FeIrAl₂ (P4/mmm) | r²SCAN | principal EFG component V_zz at the Ir site 15.0 ×10²¹ V/m² | iridium electric field gradient (EFG) asymmetry parameter 0.00 | magnitude of e²qQ/h at the Ir site 296 MHz | highest ν_NQR(Ir) 148 MHz
HgCdS2 (R3m) | r2SCAN+rVV10 | principal EFG component V_zz at the Hg site -0.59 ×10²¹ V/m² | mercury electric field gradient (EFG) asymmetry parameter 0.00 | magnitude of e²qQ/h at the Hg site 5.55 MHz | highest ν_NQR(Hg) 2.77 MHz
Ca₆IrPt (P3̄1c) | r²SCAN | principal EFG component V_zz at the Ir site 2.48 ×10²¹ V/m² | iridium electric field gradient (EFG) asymmetry parameter 0.00
Au₆GaSn (R3̄) | r²SCAN | principal EFG component V_zz at the Au site -14.7 ×10²¹ V/m² | gold electric field gradient (EFG) asymmetry parameter 0.89 | magnitude of e²qQ/h at the Au site 194 MHz | highest ν_NQR(Au) 109 MHz
IrPdSb₆ (C2/m) | r2SCAN+rVV10 | principal EFG component V_zz at the Ir site -3.12 ×10²¹ V/m² | iridium electric field gradient (EFG) asymmetry parameter 0.96 | magnitude of e²qQ/h at the Ir site 61.6 MHz | highest ν_NQR(Ir) 35.2 MHz
Sc₆IrSe₂ (P6̄2m) | r²SCAN | principal EFG component V_zz at the Ir site 30.4 ×10²¹ V/m² | iridium electric field gradient (EFG) asymmetry parameter 0.00 | magnitude of e²qQ/h at the Ir site 599 MHz | highest ν_NQR(Ir) 300 MHz
LaScPt₂Zn (I4̄m2) | r²SCAN | principal EFG component V_zz at the Pt site -31.4 ×10²¹ V/m² | platinum electric field gradient (EFG) asymmetry parameter 0.99
K₂Tl₂HgBr₆ (C2/m) | r2SCAN+rVV10 | principal EFG component V_zz at the Hg site 3.76 ×10²¹ V/m² | mercury electric field gradient (EFG) asymmetry parameter 0.55 | magnitude of e²qQ/h at the Hg site 35.2 MHz | highest ν_NQR(Hg) 18.5 MHz
Ru3PtAl4 (R-3m) | r²SCAN | principal EFG component V_zz at the Pt site 3.64 ×10²¹ V/m² | platinum electric field gradient (EFG) asymmetry parameter 0.00
Ti₂TaPt (P4₂/mmc) | r²SCAN | principal EFG component V_zz at the Pt site -7.50 ×10²¹ V/m² | platinum electric field gradient (EFG) asymmetry parameter 0.85
Pd₃CuAu (C2/c) | r²SCAN | principal EFG component V_zz at the Au site -5.25 ×10²¹ V/m² | gold electric field gradient (EFG) asymmetry parameter 0.34
Ni₂RhPtSi₂ (P4mm) | r²SCAN | principal EFG component V_zz at the Pt site -15.3 ×10²¹ V/m² | platinum electric field gradient (EFG) asymmetry parameter 0.00
BaMg₂PtGa (P4/mmm) | r²SCAN | principal EFG component V_zz at the Pt site -8.90 ×10²¹ V/m² | platinum electric field gradient (EFG) asymmetry parameter 0.00
Zr₆MnAu₂ (P6̄2m) | r²SCAN | principal EFG component V_zz at the Au site 30.7 ×10²¹ V/m² | gold electric field gradient (EFG) asymmetry parameter 0.00
FeNb3Se6 (P6322) | r²SCAN | principal EFG component V_zz at the Se site 6.77 ×10²¹ V/m² | selenium electric field gradient (EFG) asymmetry parameter 0.55
CaAuZn (Pnma) | r²SCAN | principal EFG component V_zz at the Au site 15.8 ×10²¹ V/m² | gold electric field gradient (EFG) asymmetry parameter 0.21